Calculations on initially clean rutile TiO₂(110) with 5.2 O atoms per nm² each replaced by 2 F atoms (1.15 nm² cell) with r²SCAN+rVV10 (remark: from a provisional projection; sensitive to the slab's thickness) yield an ICOHP(F-Ti), mean for added F bonded to 1 Ti of -6.63 eV and a mean F-Ti bond order (ICOBI) for added F bonded to 1 Ti of 1.00.